First-principles data

With DFT-PBEsol, we obtain for MgBa2TeO6 in Fm-3m a formation energy of -2.38 eV/atom.
Calculations on NaAgSe (sodium silver selenide) in P4/nmm with rev-vdW-DF2 yield a formation energy of -0.52 eV/atom.
Calculations on Mo$_2$ZrN$_3$ (molybdenum zirconium nitride) in P$\bar{6}$m2 with RPBE (remark: doubtful: it includes the strain energy of another functional's geometry) yield a formation energy of -0.45 eV/atom.
With DFT-PBE, we obtain for Sc5Ge3 in P63/mcm a formation energy of -0.84 eV/atom.
With DFT (LDA), we obtain for CoPO4 in P3121 (remark: doubtful: it includes the strain energy of another functional's geometry) a formation energy of -1.80 eV/atom.
Calculations on NaLaZr$_2$O$_6$ (sodium lanthanum zirconium oxide) in Amm2 with DFT (r2SCAN) (remark: doubtful: it includes the strain energy of another functional's geometry) yield a formation energy of -3.49 eV/atom.
With PET-OMat-S (machine-learned potential), we obtain for TaWCSi in R3m a formation energy of -0.13 eV/atom.
With optB88-vdW, we obtain for WMoGeSi$_3$ in Pm (remark: doubtful: it includes the strain energy of another functional's geometry) a formation energy of -0.11 eV/atom.
Calculations on Cu$_2$ScGaO$_4$ (copper scandium gallium oxide) in P$\bar{3}$m1 with MACE-MPA-0 (machine-learned potential) yield a formation energy of -1.97 eV/atom.
Calculations on the Na-Zn-Ga compound NaZnGa$_8$ in C2/m with DFT-PBEsol yield a formation energy of -0.02 eV/atom.
With DFT-PBEsol, we obtain for GaAl3As4 in R3m a formation energy of -0.42 eV/atom.
With DFT-PBEsol, we obtain for Ba$_2$NdPaO$_6$ (barium neodymium protactinium oxide) in Fm$\bar{3}$m a formation energy of -3.28 eV/atom.
Calculations on the Fe-Co-Ni compound FeCo$_4$Ni$_3$ in P$\bar{4}$m2 with DFT-PBE (remark: doubtful: it includes the strain energy of another functional's geometry) yield a formation energy of -0.02 eV/atom.
Calculations on Eu$_3$Ir$_4$Ge$_{16}$ (europium iridium germanide) in I4/mmm with PBE+U yield a formation energy of -0.34 eV/atom.
Calculations on HfZrSi2O8 in P-4m2 with MACE-MPA-0 (machine-learned potential) yield a formation energy of -3.02 eV/atom.
Calculations on Ba$_2$ZrNbO$_6$ (barium zirconium niobium oxide) in Fm$\bar{3}$m with SevenNet-l3i5 (machine-learned potential) yield a formation energy of -2.98 eV/atom.